## CsSn<sub>2</sub>Cl<sub>6</sub> (#225)
r2SCAN+rVV10 results
ρ<sub>calc</sub>: 3.20 g/cc
ΔE vs. competing phases: 114 meV/atom
E<sub>coh</sub> per atom: 3.17 eV per atom
density of states at the Fermi energy: 0.15 per eV per atom

## HfNbBi2 (P21/m)
r2SCAN+D4 results
ρ<sub>calc</sub>: 10.89 g/cc
ΔE vs. competing phases: -20 meV/atom
density of states at the Fermi energy: 0.26 per eV per atom

## RbHgCdF<sub>6</sub> (#216)
DFT-r2SCAN results
ρ<sub>calc</sub>: 5.18 g/cc
ΔE vs. competing phases: 71 meV/atom
E<sub>coh</sub> per atom: 2.88 eV per atom
density of states at the Fermi energy: 0.29 per eV per atom

## Ag<sub>2</sub>MgF<sub>8</sub> (#14)
DFT-r2SCAN results
ρ<sub>calc</sub>: 4.43 g/cc
ΔE vs. competing phases: 15 meV/atom
E<sub>coh</sub> per atom: 3.20 eV per atom